Computed values

Calculations on an H atom (neighbours Zn at 1.67 Å (which has 4 O), In at 1.94 Å (4 O); nearest O at 2.53 and 2.73 Å; H at 2.11 Å) at an O vacancy holding two H (charge +1; as two H on metals; the missing O was bonded to 1 In, 1 Ga and 2 Zn; nearest metals In at 1.8 Å, Zn at 2.2 Å, Zn at 2.2 Å, Ga at 2.3 Å and Zn at 3.5 Å) in amorphous indium gallium zinc oxide with an atomic ratio of In:Ga:Zn = 2:1:1 with LAK on r2SCAN geometries (remark: a learned potential made the glass; the structure isn't a minimum in HSE06; this form is never the stable one in HSE06) yield an isotropic ¹H hyperfine coupling of 452 MHz, a principal ¹H hyperfine value (smallest in size) of 450 MHz, a principal ¹H hyperfine value (middle in size) of 452 MHz and a principal ¹H hyperfine value (largest in size) of 453 MHz.

With r²SCAN, we obtain for an H atom (neighbours Ga at 1.62 Å (which has 3 O), In at 2.19 Å (3 O); nearest O at 2.70 and 2.83 Å) at an O vacancy holding one H (charge 0; as H on metal; the missing O was bonded to 1 In, 1 Ga and 1 Zn; nearest metals In at 1.8 Å, Zn at 2.0 Å, Ga at 2.3 Å, In at 3.7 Å and Zn at 4.1 Å) in InGaZnO4 (amorphous, low density, 4.75 g/cm³) (remark: not checked against measurements; a learned potential made the glass; this form is never the stable one in HSE06) an isotropic ¹H hyperfine coupling of 114 MHz, a principal ¹H hyperfine value (smallest in size) of 104 MHz, a principal ¹H hyperfine value (middle in size) of 104 MHz and a principal ¹H hyperfine value (largest in size) of 133 MHz.

Calculations on an H atom (no metal; nearest O at 2.23 and 2.35 Å) with the most spin in its sphere at interstitial H (charge 0; as unbonded H; nearest metals Ga at 2.4 Å, Ga at 2.7 Å, Ga at 2.8 Å, Ga at 2.9 Å and Ga at 3.0 Å) in amorphous Ga2O3 with LAK on r2SCAN geometries (remark: a learned potential made the glass; this form is never the stable one in HSE06) yield an isotropic ¹H hyperfine coupling of 1350 MHz, a principal ¹H hyperfine value (smallest in size) of 1345 MHz, a principal ¹H hyperfine value (middle in size) of 1350 MHz and a principal ¹H hyperfine value (largest in size) of 1356 MHz.

With r²SCAN, we obtain for an H atom (neighbours Zn at 1.64 Å (which has 3 O), Ga at 1.80 Å (4 O); nearest O at 2.51 and 2.56 Å) at an O vacancy holding one H (charge 0; as H on metal; the missing O was bonded to 1 In, 1 Ga and 2 Zn; nearest metals Ga at 1.6 Å, Zn at 1.9 Å, In at 2.6 Å, Zn at 2.6 Å and Zn at 3.6 Å) in amorphous indium gallium zinc oxide with an atomic ratio of In:Ga:Zn = 1:3:2 (remark: not checked against measurements; a learned potential made the glass; it may ionize in a larger cell; this form is never the stable one in HSE06) an isotropic ¹H hyperfine coupling of 8.4 MHz, a principal ¹H hyperfine value (smallest in size) of 7.1 MHz, a principal ¹H hyperfine value (middle in size) of 7.7 MHz and a principal ¹H hyperfine value (largest in size) of 10.4 MHz.

With r²SCAN, we obtain for an H atom (neighbours Zn at 1.78 Å (which has 4 O), Ga at 2.19 Å (5 O); nearest O at 2.11 and 2.59 Å) with the most spin in its sphere at interstitial H (charge 0; as H on metal; nearest metals Zn at 1.8 Å, Ga at 2.2 Å, In at 3.2 Å, In at 3.3 Å and Ga at 3.3 Å) in amorphous indium gallium zinc oxide with an atomic ratio of In:Ga:Zn = 1:2:1 (remark: a learned potential made the glass; the structure isn't a minimum in HSE06; this form is never the stable one in HSE06) an isotropic ¹H hyperfine coupling of 984 MHz, a principal ¹H hyperfine value (smallest in size) of 981 MHz, a principal ¹H hyperfine value (middle in size) of 986 MHz and a principal ¹H hyperfine value (largest in size) of 986 MHz.

With LAK on r2SCAN geometries, we obtain for an H atom (neighbours Zn at 1.64 Å (which has 3 O), Zn at 1.69 Å (3 O); nearest O at 2.67 and 2.79 Å) at an O vacancy holding one H (charge 0; as H on metal; the missing O was bonded to 4 Zn; nearest metals Zn at 1.7 Å, Zn at 1.8 Å, Zn at 2.3 Å, Zn at 3.2 Å and Zn at 3.4 Å) in a-InZnO (In:Zn = 1:2) (remark: not checked against measurements; a learned potential made the glass; this form is never the stable one in HSE06) an isotropic ¹H hyperfine coupling of 9.1 MHz, a principal ¹H hyperfine value (smallest in size) of 7.7 MHz, a principal ¹H hyperfine value (middle in size) of 8.3 MHz and a principal ¹H hyperfine value (largest in size) of 11.2 MHz.

Calculations on an H atom (neighbours In at 1.87 Å (which has 5 O), In at 2.14 Å (4 O); nearest O at 2.56 and 2.77 Å) at an O vacancy holding one H (charge 0; as H on metal; the missing O was bonded to 3 In; nearest metals In at 2.1 Å, In at 2.1 Å, In at 3.1 Å, In at 3.7 Å and Ga at 3.7 Å) in amorphous indium gallium zinc oxide with an atomic ratio of In:Ga:Zn = 10:1:1 with HSE06 on r2SCAN geometries (remark: not checked against measurements; a learned potential made the glass; it may ionize in a larger cell; this form is never the stable one in HSE06) yield an isotropic ¹H hyperfine coupling of 8.9 MHz, a principal ¹H hyperfine value (smallest in size) of 8.1 MHz, a principal ¹H hyperfine value (middle in size) of 8.4 MHz and a principal ¹H hyperfine value (largest in size) of 10.0 MHz.

With HSE06 on r2SCAN geometries, we obtain for an H atom (neighbours In at 1.98 Å (which has 5 O), In at 2.00 Å (5 O); nearest O at 2.46 and 2.60 Å) at an O vacancy holding one H (charge 0; as H on metal; the missing O was bonded to 1 In and 2 Ga; nearest metals Ga at 1.8 Å, Ga at 1.9 Å, In at 2.2 Å, Ga at 3.5 Å and Ga at 3.8 Å) in amorphous indium gallium zinc oxide with an atomic ratio of In:Ga:Zn = 2:3:1 (remark: not checked against measurements; a learned potential made the glass; this form is never the stable one in HSE06) an isotropic ¹H hyperfine coupling of 64.4 MHz, a principal ¹H hyperfine value (smallest in size) of 60.4 MHz, a principal ¹H hyperfine value (middle in size) of 61.1 MHz and a principal ¹H hyperfine value (largest in size) of 71.8 MHz.

With LAK on r2SCAN geometries, we obtain for an H atom (neighbours Zn at 1.68 Å (which has 3 O), Zn at 1.70 Å (3 O); nearest O at 2.22 and 2.37 Å; H at 2.27 Å) at an O vacancy holding two H (charge +1; as two H on metals; the missing O was bonded to 1 In and 3 Zn; nearest metals Zn at 1.8 Å, Zn at 1.9 Å, Zn at 2.1 Å, In at 2.6 Å and Ga at 3.2 Å) in amorphous indium gallium zinc oxide with an atomic ratio of In:Ga:Zn = 1:1:4 (remark: a learned potential made the glass; this form is never the stable one in HSE06) an isotropic ¹H hyperfine coupling of 543 MHz, a principal ¹H hyperfine value (smallest in size) of 541 MHz, a principal ¹H hyperfine value (middle in size) of 544 MHz and a principal ¹H hyperfine value (largest in size) of 545 MHz.

With r²SCAN, we obtain for an H atom (neighbours Ga at 1.63 Å (which has 3 O), Zn at 1.90 Å (3 O); nearest O at 2.79 and 2.88 Å; H at 2.27 Å) at an O vacancy holding two H (charge +1; as two H on metals; the missing O was bonded to 1 Ga and 2 Zn; nearest metals Ga at 1.9 Å, Zn at 2.0 Å, Zn at 2.2 Å, Zn at 3.2 Å and Ga at 3.3 Å) in amorphous indium gallium zinc oxide with an atomic ratio of In:Ga:Zn = 1:1:2 (remark: a learned potential made the glass; the structure isn't a minimum in HSE06; this form is never the stable one in HSE06) an isotropic ¹H hyperfine coupling of 78.5 MHz, a principal ¹H hyperfine value (smallest in size) of 75.4 MHz, a principal ¹H hyperfine value (middle in size) of 77.8 MHz and a principal ¹H hyperfine value (largest in size) of 82.2 MHz.

With HSE06 on r2SCAN geometries, we obtain for an H atom (neighbours Zn at 1.80 Å (which has 4 O), In at 2.04 Å (5 O); nearest O at 2.31 and 2.46 Å) at interstitial H (charge 0; as H on metal; nearest metals Zn at 1.8 Å, In at 2.0 Å, Zn at 3.1 Å, In at 3.1 Å and Zn at 3.1 Å) in amorphous indium gallium zinc oxide with an atomic ratio of In:Ga:Zn = 4:2:3 (remark: a learned potential made the glass; the structure isn't a minimum in HSE06; this form is never the stable one in HSE06) an isotropic ¹H hyperfine coupling of 691 MHz, a principal ¹H hyperfine value (smallest in size) of 689 MHz, a principal ¹H hyperfine value (middle in size) of 690 MHz and a principal ¹H hyperfine value (largest in size) of 696 MHz.

Calculations on an H atom (neighbours Zn at 1.70 Å (which has 4 O), In at 2.28 Å (4 O); nearest O at 2.39 and 2.46 Å) with the most spin in its sphere at interstitial H (charge 0; as H on metal; nearest metals Zn at 1.7 Å, In at 2.3 Å, In at 2.5 Å, In at 3.1 Å and Zn at 3.2 Å) in amorphous indium gallium zinc oxide with an atomic ratio of In:Ga:Zn = 5:1:6 with HSE06 on r2SCAN geometries (remark: a learned potential made the glass; the structure isn't a minimum in HSE06; this form is never the stable one in HSE06) yield an isotropic ¹H hyperfine coupling of 886 MHz, a principal ¹H hyperfine value (smallest in size) of 884 MHz, a principal ¹H hyperfine value (middle in size) of 886 MHz and a principal ¹H hyperfine value (largest in size) of 888 MHz.

With HSE06 on r2SCAN geometries, we obtain for an H atom (neighbours Zn at 1.67 Å (which has 3 O), Zn at 1.78 Å (4 O); nearest O at 2.46 and 2.71 Å) at interstitial H (charge 0; as H on metal; nearest metals Zn at 1.7 Å, Zn at 1.8 Å, Zn at 3.1 Å, Zn at 3.3 Å and Ga at 3.3 Å) in amorphous Ga-Zn oxide (Ga:Zn = 1:5) (remark: a learned potential made the glass; the structure isn't a minimum in HSE06; this form is never the stable one in HSE06) an isotropic ¹H hyperfine coupling of 461 MHz, a principal ¹H hyperfine value (smallest in size) of 460 MHz, a principal ¹H hyperfine value (middle in size) of 460 MHz and a principal ¹H hyperfine value (largest in size) of 462 MHz.

With LAK on r2SCAN geometries, we obtain for an H atom (neighbours Zn at 1.74 Å (which has 4 O), Zn at 1.76 Å (4 O); nearest O at 2.41 and 2.43 Å) with the most spin in its sphere at interstitial H (charge 0; as H on metal; nearest metals Zn at 1.7 Å, Zn at 1.8 Å, Zn at 2.5 Å, Zn at 2.8 Å and Zn at 2.8 Å) in amorphous In-Zn oxide (In:Zn = 1:3) (remark: a learned potential made the glass; the structure isn't a minimum in HSE06; this form is never the stable one in HSE06) an isotropic ¹H hyperfine coupling of 662 MHz, a principal ¹H hyperfine value (smallest in size) of 659 MHz, a principal ¹H hyperfine value (middle in size) of 661 MHz and a principal ¹H hyperfine value (largest in size) of 664 MHz.

Calculations on an H atom (neighbours Ga at 1.57 Å (which has 3 O), In at 2.10 Å (5 O); nearest O at 2.56 and 2.56 Å) at an O vacancy holding one H (charge 0; as H on metal; the missing O was bonded to 1 In and 2 Ga; nearest metals Ga at 1.8 Å, In at 2.1 Å, Ga at 2.7 Å, Ga at 3.5 Å and Ga at 3.6 Å) in a-InGaO (In:Ga = 1:5) with HSE06 on r2SCAN geometries (remark: not checked against measurements; a learned potential made the glass; it may ionize in a larger cell; this form is never the stable one in HSE06) yield an isotropic ¹H hyperfine coupling of 11.7 MHz, a principal ¹H hyperfine value (smallest in size) of 10.5 MHz, a principal ¹H hyperfine value (middle in size) of 10.8 MHz and a principal ¹H hyperfine value (largest in size) of 13.8 MHz.

With r²SCAN, we obtain for an H atom (neighbours Ga at 1.57 Å (which has 3 O), Ga at 2.08 Å (4 O); nearest O at 2.53 and 2.67 Å) at an O vacancy holding one H (charge 0; as H on metal; the missing O was bonded to 3 Ga; nearest metals Ga at 1.7 Å, Ga at 2.2 Å, Ga at 2.4 Å, Ga at 3.1 Å and Zn at 3.5 Å) in a-GaZnO (Ga:Zn = 5:1) (remark: not checked against measurements; a learned potential made the glass; this form is never the stable one in HSE06) an isotropic ¹H hyperfine coupling of 127 MHz, a principal ¹H hyperfine value (smallest in size) of 122 MHz, a principal ¹H hyperfine value (middle in size) of 124 MHz and a principal ¹H hyperfine value (largest in size) of 136 MHz.

Calculations on an H atom (neighbours Zn at 1.67 Å (which has 3 O), In at 2.32 Å (5 O); nearest O at 2.72 and 2.74 Å) at an O vacancy holding one H (charge 0; as H on metal; the missing O was bonded to 1 In, 2 Ga and 1 Zn; nearest metals Ga at 1.7 Å, Ga at 1.9 Å, Zn at 1.9 Å, In at 2.6 Å and Ga at 3.2 Å) in amorphous indium gallium zinc oxide with an atomic ratio of In:Ga:Zn = 1:3:6 with HSE06 on r2SCAN geometries (remark: not checked against measurements; a learned potential made the glass; this form is never the stable one in HSE06) yield an isotropic ¹H hyperfine coupling of 217 MHz, a principal ¹H hyperfine value (smallest in size) of 211 MHz, a principal ¹H hyperfine value (middle in size) of 214 MHz and a principal ¹H hyperfine value (largest in size) of 226 MHz.

Calculations on an H atom (neighbours Ga at 1.70 Å (which has 3 O), Ga at 1.75 Å (2 O); nearest O at 2.72 and 2.80 Å) at an O vacancy holding one H (charge 0; as H on metal; the missing O was bonded to 2 Ga and 1 Zn; nearest metals Ga at 1.6 Å, Ga at 1.9 Å, Zn at 2.5 Å, Zn at 3.0 Å and Zn at 3.3 Å) in a-GaZnO (Ga:Zn = 1:1) with HSE06 on r2SCAN geometries (remark: not checked against measurements; a learned potential made the glass; this form is never the stable one in HSE06) yield an isotropic ¹H hyperfine coupling of 112 MHz, a principal ¹H hyperfine value (smallest in size) of 105 MHz, a principal ¹H hyperfine value (middle in size) of 107 MHz and a principal ¹H hyperfine value (largest in size) of 125 MHz.

Calculations on an H atom (neighbours Zn at 1.61 Å (which has 3 O), Zn at 1.68 Å (3 O); nearest O at 2.61 and 2.89 Å) at an O vacancy holding one H (charge 0; as H on metal; the missing O was bonded to 1 Ga and 3 Zn; nearest metals Ga at 2.0 Å, Zn at 2.0 Å, Zn at 2.3 Å, Zn at 2.6 Å and Ga at 3.5 Å) in a-GaZnO (Ga:Zn = 1:2) with r²SCAN (remark: not checked against measurements; a learned potential made the glass; this form is never the stable one in HSE06) yield an isotropic ¹H hyperfine coupling of 26.3 MHz, a principal ¹H hyperfine value (smallest in size) of 20.5 MHz, a principal ¹H hyperfine value (middle in size) of 21.4 MHz and a principal ¹H hyperfine value (largest in size) of 37.0 MHz.

With r²SCAN, we obtain for an H atom (neighbours Ga at 1.73 Å (which has 3 O), Zn at 1.83 Å (3 O), Ga at 2.13 Å (4 O); nearest O at 2.46 and 2.62 Å; H at 1.77 Å) at an O vacancy holding two H (charge +1; as two H on metals; the missing O was bonded to 2 Ga and 1 Zn; nearest metals Zn at 1.8 Å, Ga at 1.9 Å, Ga at 2.2 Å, Ga at 3.0 Å and Ga at 3.3 Å) in a-GaZnO (Ga:Zn = 2:1) (remark: a learned potential made the glass; the structure isn't a minimum in HSE06; this form is never the stable one in HSE06) an isotropic ¹H hyperfine coupling of 464 MHz, a principal ¹H hyperfine value (smallest in size) of 460 MHz, a principal ¹H hyperfine value (middle in size) of 460 MHz and a principal ¹H hyperfine value (largest in size) of 473 MHz.

With HSE06 on r2SCAN geometries, we obtain for an H atom (neighbours Ga at 1.74 Å (which has 4 O), Ga at 1.81 Å (4 O); nearest O at 2.44 and 2.44 Å) at an O vacancy holding one H (charge 0; as H on metal; the missing O was bonded to 3 Ga; nearest metals Ga at 1.8 Å, Ga at 2.0 Å, Ga at 2.3 Å, In at 2.9 Å and Zn at 3.1 Å) in amorphous indium gallium zinc oxide with an atomic ratio of In:Ga:Zn = 1:4:1 (remark: not checked against measurements; a learned potential made the glass; the structure isn't a minimum in HSE06; this form is never the stable one in HSE06) an isotropic ¹H hyperfine coupling of 9.9 MHz, a principal ¹H hyperfine value (smallest in size) of 8.1 MHz, a principal ¹H hyperfine value (middle in size) of 8.9 MHz and a principal ¹H hyperfine value (largest in size) of 12.9 MHz.

Calculations on an H that isn't a hydroxyl's at an O vacancy holding one H (charge 0; with one electron trapped on metals) in amorphous indium gallium zinc oxide with an atomic ratio of In:Ga:Zn = 2:1:3 with r²SCAN (remark: not checked against measurements; a learned potential made the glass; such forms are almost never the stable ones; most sites may ionize in a larger cell) yield an isotropic ¹H hyperfine coupling (mean over 6 sites) of 61 MHz, an isotropic ¹H hyperfine coupling (lowest of 6 sites) of 16 MHz, an isotropic ¹H hyperfine coupling (highest of 6 sites) of 131 MHz and a scatter (1σ) of the isotropic ¹H hyperfine coupling (over 6 sites) of 47 MHz.

With HSE06 on r2SCAN geometries, we obtain for an H atom (neighbours Zn at 1.99 Å (which has 4 O), In at 2.21 Å (4 O); nearest O at 2.35 and 2.38 Å) with the most spin in its sphere at interstitial H (charge 0; as H on metal; nearest metals Zn at 2.0 Å, In at 2.2 Å, Zn at 2.6 Å, In at 2.8 Å and In at 3.1 Å) in amorphous In-Ga-Zn oxide (In:Ga:Zn = 4:1:1) (remark: a learned potential made the glass; the structure isn't a minimum in HSE06; this form is never the stable one in HSE06) an isotropic ¹H hyperfine coupling of 1116 MHz, a principal ¹H hyperfine value (smallest in size) of 1113 MHz, a principal ¹H hyperfine value (middle in size) of 1115 MHz and a principal ¹H hyperfine value (largest in size) of 1120 MHz.

With HSE06 on r2SCAN geometries, we obtain for an H atom (neighbours Ga at 1.68 Å (which has 3 O), In at 2.13 Å (5 O); nearest O at 2.74 and 2.75 Å) at an O vacancy holding one H (charge 0; as H on metal; the missing O was bonded to 2 In, 1 Ga and 1 Zn; nearest metals Ga at 2.0 Å, In at 2.1 Å, In at 2.2 Å, Zn at 2.4 Å and In at 3.4 Å) in amorphous indium gallium zinc oxide with an atomic ratio of In:Ga:Zn = 5:1:3 (remark: not checked against measurements; a learned potential made the glass; this form is never the stable one in HSE06) an isotropic ¹H hyperfine coupling of 78.5 MHz, a principal ¹H hyperfine value (smallest in size) of 72.3 MHz, a principal ¹H hyperfine value (middle in size) of 74.4 MHz and a principal ¹H hyperfine value (largest in size) of 88.9 MHz.

Calculations on an H atom (neighbours Zn at 1.77 Å (which has 4 O), In at 1.84 Å (4 O); nearest O at 2.38 and 2.39 Å) at an O vacancy holding one H (charge 0; as H on metal; the missing O was bonded to 2 In and 2 Zn; nearest metals In at 2.0 Å, Zn at 2.1 Å, In at 2.2 Å, Zn at 2.3 Å and Zn at 3.0 Å) in amorphous In-Zn oxide (In:Zn = 1:1) with HSE06 on r2SCAN geometries (remark: not checked against measurements; a learned potential made the glass; it may ionize in a larger cell; this form is never the stable one in HSE06) yield an isotropic ¹H hyperfine coupling of 15.6 MHz, a principal ¹H hyperfine value (smallest in size) of 14.7 MHz, a principal ¹H hyperfine value (middle in size) of 15.1 MHz and a principal ¹H hyperfine value (largest in size) of 17.1 MHz.